DFT results

At the ωB97M-V/SMD//B3LYP-D4 level, the first intermediate in the aqueous cleavage of the Si-O bond of Si(OH)3-OC2H5 (a cluster model of deposited SiO2) by water (3 further explicit waters, in pure water, associative path; at this point: adduct) shows a Wiberg bond order (WBO) of the silicon–oxygen bond to the leaving group of 0.65, an intrinsic atomic orbital (IAO) charge on the Si center of 1.89 e and an IAO atomic charge on the departing O atom of -0.78 e. At the PBEsol at r2SCAN's lattice level, O on F's site next to interstitial F in CaF2 in Fm-3m (charge -1, C3v symmetry, local vibrational mode: the highest of 3, shared by the defect's O and F) shows a ν_harm of 479 cm^-1. At the HSE06 on r2SCAN geometries level, W substituting for Si at the C-core vacancy-type Frank partial dislocation in SiC in P6_3mc, hexagonal (4H polytype, b = 1/4[0001], u = ⟨11-20⟩, stacking-fault plane (0001), lowest-energy core model found, linear defect density 1 per 12.3 Å) (remark: not checked against measurements) shows a most stable charge state at the dislocation core with the Fermi level at mid-gap of 0.00 e, a most stable charge state in the bulk with the Fermi level at mid-gap of 1 e, a Fermi level above the bulk VBM at which the defect at the core changes between charge states +1 and 0 of 1.37 eV, a charge transition level ε(+2/+1) in the bulk, relative to the VBM of 1.03 eV, a charge transition level ε(+1/0) in the bulk, relative to the VBM of 1.69 eV and a charge transition level ε(0/-1) in the bulk, relative to the VBM of 3.13 eV. According to r2SCAN ΔSCF, an O atom (bonded to 3 Hf at 2.07 to 2.13 Å; 2.3 Å from the defect's centre; 3.7 Å into the monoclinic HfO2(010) from the electrode's outer plane) at an O vacancy (1.7 Å into the monoclinic HfO2(010) from the electrode's outer plane) in a stack of Mo(110)/m-HfO2(010)/Mo(110) stack with 5.6 extra O atoms per nm² (remark: atoms' shifts narrowly missed their lab check; one small model of the interface; the oxide's binding energies are probably too high) has an O 1s CEBE (zero at EF, scale calibrated to one measured line) of 530.94 eV.